The band of the antisymmetric N-H stretch of weakly hydrogen-bonded NH2 bonded to Si (4 modes per cell) at the reacting site before the step N-MoF5* + N2H4 → N-MoF4(NHNH2)* + HF (earlier: MoF6 binds at N-H and loses F as HF; one surface proton had also moved) on (0001) surface of β-Si₃N₄ bearing 6.0 NH₂ and 6.0 NH per square nanometer (A_cell = 1.5 nm²) was studied in r2SCAN+rVV10 (remark: such values missed their lab check in r2SCAN+rVV10), where its intensity-weighted band centre (harmonic) equals 3611 cm⁻¹ and its harmonic wavenumber ν̃ of the deuterated analogue (D instead of H) equals 2661 cm⁻¹.
Within r²SCAN, Zr-site Ge neighboring O-site N (Ge(Zr)–N(O)) in monoclinic zirconia (space group P2₁/c, #14) (charge +3, at a 3-fold site of O, C1 symmetry, local vibrational mode: the only one) (remark: its lab check passed, but had no case like this) is found to have a harmonic vibrational wavenumber of 1000 cm⁻¹, a harmonic wavenumber after ¹⁴N → ¹⁵N isotopic substitution at the defect N atom of 982 cm⁻¹ and a harmonic vibrational frequency with ¹⁸O substituted for ¹⁶O at an O site 1.40 Å from the defect N atom of 984 cm⁻¹.
Within rev-vdW-DF2, the band of the Hf-O stretch of O bonded to Hf and three In (mixed with the skeletal bend at In bonded to six O; one mode per cell) at the reacting site after the step O-H* + HfCl4 → O-HfCl3* + HCl on hydroxylated bixbyite-type In₂O₃(111) (3.4 bridging OH nm⁻²) (A_cell = 1.8 nm²) (remark: such values missed their lab check in r2SCAN+rVV10; noisy force constants; the product may have lower forms) is found to have an ω_harm of 665 cm⁻¹.
Si-site C neighboring Si-site Hf (C(Si)–Hf(Si)) in low quartz (silica) (charge 0, C1 symmetry, local vibrational mode: the 2nd highest of 5, in a phonon gap) was studied in HSE06 at r2SCAN's lattice (remark: its lab check passed, but had no case like this; the structure may be metastable in r2SCAN), where its harmonic vibrational wavenumber equals 1057 cm⁻¹.
Within r²SCAN, Pd on a lattice site neighboring a H interstitial (Pd(Si)–Hᵢ) in diamond cubic silicon (charge +1, Cs symmetry, local vibrational mode: the 2nd highest of 2, mainly a stretch of Si-H) (remark: less sure, as it changed much in a smaller cell) is found to have a harmonic vibrational wavenumber of 1351 cm⁻¹, a harmonic wavenumber with deuterium substituted for the hydrogen atom of the defect of 975 cm⁻¹ and an ω_harm (²⁸Si → ³⁰Si at one Si 1.63 Å from defect H) of 1349 cm⁻¹.
The band of the bend of OH bonded to three Zn (the lower in wavenumber of 2 such; one mode per cell) at the reacting site before the step O-H* + MoO2Cl2 → O-MoO2Cl* + HCl on hydroxylated w-ZnO(0001) with a bridging OH density of 5.6 nm⁻² (A_cell = 1.1 nm²) was studied in rev-vdW-DF2 (remark: such values missed their lab check in r2SCAN+rVV10; the slab has an unscreened polarization field; less sure, as it couples to atoms that were held), where its ω_harm equals 412 cm⁻¹.
Within GGA-PBEsol, the band of the rock of CH3 bonded to Si (mixed with the antisymmetric Si-C stretch of CH3 bonded to Si; the 2nd highest in wavenumber of 3 such; 2 modes per cell) at the reacting site after the step SiMe3(NMe2) → SiMe3* + NMe2* on adsorbate-free α-Al₂O₃(0001) (A_cell = 1.4 nm²) (remark: such values missed their lab check in r2SCAN+rVV10; the product may have lower forms) is found to have an intensity-weighted band centre (harmonic) of 756 cm⁻¹.
The band of the O-H stretch of hydrogen-bonded OH bonded to two Hf (the 3rd highest in wavenumber of 3 such; one mode per cell) at the reacting site after the step (O)2HfCl2* + H2O → (O)2HfCl(OH)* + HCl (earlier: HfCl4 binds at O-H and loses Cl as HCl, then the grafted group loses Cl as HCl to another O-H) on hydroxylated (1̄11) surface of monoclinic HfO₂ with 2.3 terminal OH/nm² and 2.3 bridging OH/nm² (A_cell = 1.3 nm²) was studied in r2SCAN+rVV10 (remark: such values missed their lab check in r2SCAN+rVV10; the product may have lower forms), where its ω_harm equals 3115 cm⁻¹ and its harmonic wavenumber ν̃ of the deuterated analogue (D instead of H) equals 2272 cm⁻¹.